Computed values

According to r²SCAN, CoAgAl [I4mm] has a lattice constant a of 2.892 angstrom, a c lattice constant of 9.735 angstrom, a density ρ of 7.904 g/cm^3, a mean nearest-neighbour distance of 2.494 angstrom and a minimum atomic pair distance r_min of 2.376 angstrom. According to PBEsol, the (11-20) facet of ordered ScP0.5As0.5 [R-3m] (7.5 Å thick) has a surface formation energy of 1.58 J/m². At the DSH level, Y2Sc3In2N7 [R3m] shows a calculated width of the largest electronic gap close to EF of 1.929 eV and a calculated HOMO-LUMO energy gap ΔEHL of 1.929 eV. According to OFR2, Pt substituting for Au in Sr4AuZn3 [Pmm2] (1 in 4) has a mean density of states in a window of roughly ±0.4 eV centred on EF of 0.767 states/eV per atom.